First-principles data

CaNiGeH (#129) by r²SCAN -> r2SCAN electron-phonon resistivity at 300 K in the lowest-resistivity direction 18.53 μΩ·cm
ZrCuGa2 (#123) by r²SCAN -> formation energy from the elements -0.47 eV/atom
Li2InGe (#225) by r2SCAN, for the best-conducting or the mean polarisation -> first plasmon energy Ep (best-conducting or mean polarisation) 12.86 eV
Ba3Pd2Bi2S (#166) by r²SCAN -> crystallographic density Dx 6.89 g/cm^3, energy above the lowest-energy combination of other phases 16 meV atom⁻¹, cohesive energy 3.96 eV/atom, density of states at the Fermi energy 0.52 per eV per atom
Ti2W4Tc (#38) by r²SCAN -> crystallographic density Dx 14.17 g/cm^3, energy above the lowest-energy combination of other phases 29 meV atom⁻¹, cohesive energy 6.98 eV/atom, density of states at the Fermi energy 0.57 per eV per atom
BaZr(AsO4)2 (C2/m) by r2SCAN+rVV10 -> crystallographic density Dx 4.49 g/cm^3, energy above the lowest-energy combination of other phases 4 meV atom⁻¹, cohesive energy 5.52 eV/atom
NaCdF3 (#161) by the Bethe-Salpeter equation (on r2SCAN's bands) -> BSE binding energy of the lowest singlet exciton 1.314 eV, first bright exciton energy above S1 851 meV, singlet–triplet energy gap ΔEST 158.0 meV
half-Heusler TiPtGe (F-43m) by r²SCAN -> formation energy from the elements -0.98 eV/atom
ordered Hf0.5Ti0.5F4 (#65) by rev-vdW-DF2 -> crystallographic density Dx 4.87 g/cm^3, energy above the lowest-energy combination of other phases 85 meV atom⁻¹
CaCdSi2P4 (#82) by r²SCAN -> formation energy from the elements -0.48 eV/atom
NaLuRhH6 (F-43m) by linear response in r2SCAN -> electron-phonon coupling parameter λel-ph 0.40
K4BeAs2 (#166) by r2SCAN+rVV10 -> crystallographic density Dx 2.22 g/cm^3, energy above the lowest-energy combination of other phases -48 meV atom⁻¹, cohesive energy 2.51 eV/atom
LaPaO4 (#123) by r2SCAN, of the electrons alone, at long wavelengths -> refractive index n 2.271, birefringence δ 0.083
Al2Se3 (#9) by HSE06+D3 -> net magnetization 0.00 μB/atom
TaPdPt2 (#139) by r²SCAN -> net magnetization 0.00 μB/atom
Li2TiTeO6 (#34) by HSE06, of the electrons alone, at long wavelengths -> birefringence δ 0.170, refractive index n 1.971